When Sr4Zr3PbO12 in Im-3m is calculated with DFT-PBEsol (remark: without LO-TO splitting), the highest Γ-point phonon frequency is 809 1/cm.

Measurements on TiO2 (I41/amd) find a band gap of 3.2 eV (anatase, bulk). We ran DFT-PBEsol on anatase TiO2 in I41/amd and found that its calculated electronic band gap is 2.08 eV.

When the Fe-Zn compound Fe3Zn in Pm-3m is calculated with DFT-HSE06, the cell volume per atom is 12.9 Å³ per atom.

We ran CHGNet 0.3.0 (machine-learned potential) on Cu3Au-type Mn3Ge and found that its wavenumber of the lowest-lying optical phonon at the Brillouin zone centre (negative if imaginary) is -88.33 1/cm.

When BaAgZn2 in R3m is calculated with r2SCAN+SOC, the formation energy per atom is -0.21 eV/atom.

When the Mg-Sc-Au-Zn compound Mg2Sc2Au3Zn in P-4m2 is calculated with HSE12s, the mean density of states in a window of roughly ±0.2 eV centred on E_F is 0.435 states/eV per atom.

We ran DFT-PBEsol on Tl2PdCl3Br in Amm2 (uniaxial [001] strain of +1.6%) and found that its cell volume per atom is 30.5 Å³ per atom.

We ran DFT-PBEsol on Ag6As2O6SeS in R3 and found that its formation energy per atom is -0.31 eV/atom.

When AuPt2Zn in I-4m2 (-1% biaxial strain in the (001) plane) is calculated with MACE-MPA-0 (machine-learned potential), the cell volume per atom is 15.7 Å³ per atom.

We ran r2SCAN+D3(BJ) on CaAgAsO4 in Cmcm and found that its cell volume per atom is 13.7 Å³ per atom.

We ran LAK on Cr3Si-type Nb3Rh and found that its mean density of states in a window of roughly ±0.4 eV centred on E_F is 0.780 states/eV per atom.

When the Ti-Nb-Ga-Al compound TiNbGaAl in Pmmm is calculated with vdW-DF3-opt2, the wavenumber of the lowest-lying optical phonon at the Brillouin zone centre (negative if imaginary) is 165.9 1/cm.

When ScFBrI in R3m is calculated with vdW-DF-C09, the Voigt–Reuss–Hill shear modulus is 18.89 GPa, the E_Hill is 49.34 GPa, the elastic modulus C11 is 105.4 GPa, the elastic modulus C12 is 54.40 GPa and the elastic modulus C13 is 15.75 GPa.

When Cs4ZnP2 in R-3m (+0.8% biaxial strain in the (0001) plane) is calculated with DFT-PBEsol, the cell volume per atom is 41.5 Å³ per atom.

When the Sc-Ag-Al compound Sc4AgAl3 in Pmmm is calculated with DFT-r2SCAN, the cell volume per atom is 19.5 Å³ per atom.

We ran DFT-HSE06 on CdPbTeO6 in P312 and found that its wavenumber of the lowest-lying optical phonon at the Brillouin zone centre (negative if imaginary) is 79.11 1/cm.